Computed values

amorphous multicomponent oxide with In, Ga and Zn cations in a mole ratio of 2:2:1, Ga atom (bonded to 5 O; 3.28 Å from the defect) at interstitial H (charge -1; as H on metal; nearest metals In at 1.9 Å, In at 1.9 Å, Zn at 3.0 Å, Ga at 3.3 Å and In at 3.4 Å) / r2SCAN (remark: not checked against measurements; a learned potential made the glass; usually not the lowest form at this charge; without the cell's charged background, about 0.2 eV higher per unit of positive charge; with the core hole its sign may differ) / initial-state chemical shift of the Ga 1s binding energy from its mean in the defect-free film: -0.12 eV / Ga 1s BE shift (initial state only, same atom, defective minus pristine): -0.08 eV
beta-silicon nitride, manganese-for-silicon substitution (MnSi), charge -1, spin 2, about Cs symmetry, nucleus: Si with 4 N at 1.69 to 1.74 Å, 3.04 Å from the atom with the most spin / HSE06 / atomic spin population (Voronoi partitioning): 0.012 electrons / s-orbital spin population in the atom's PAW sphere: 0.003 electrons / local p-channel spin population (PAW-sphere projection): 0.005 electrons / N_d↑ − N_d↓ in the atom's PAW sphere: 0.003 electrons